Simulation summary

r²SCAN run on La4AgGa2 (No. 166) finished: magnetisation = 0.053 T, spin polarisation at Fermi level = 15 %
r²SCAN run on CaIr6Si4 (No. 187) finished: interband ε2 (0.5 eV) = 37, interband ε2 (0.75 eV) = 30, interband ε2 (1 eV) = 21, interband ε2 (1.25 eV) = 24, interband ε2 (1.5 eV) = 26, interband ε2 (2 eV) = 23
r²SCAN run on CoFeN2 (No. 160) finished: interband ε2 (3 eV) = 14, interband ε2 (5 eV) = 4.5
r²SCAN+rVV10 run on Rb2PtCl6 (rubidium chloroplatinate) (No. 225) finished: electron density of states mass = 1.4 m_e, effective density of conduction states at 300 K = 4.3e+19 per cm³, distance to the next conduction band = 0.83 eV, hole mass = 2.9 m_e, hole density of states mass = 13 m_e, effective density of valence states at 300 K = 1.1e+21 per cm³
r²SCAN run on NbCoGa (R3m) finished: volume = 14.7 Å³/atom
r²SCAN+rVV10 run on U3ScSb5 (No. 193) finished: permittivity at 633 nm (ε1) = 7.8, permittivity at 633 nm (ε2) = 22
r²SCAN run on ordered AuIn0.5Ga0.5 (No. 11) finished: interband ε2 (3 eV) = 7.3, interband ε2 (5 eV) = 3.8
r²SCAN run on CaCoNiAs2 (No. 119) finished: colour CIELAB (L*) = 75, colour CIELAB (a*) = 1, colour CIELAB (b*) = 8, colour CIELAB (C*) = 8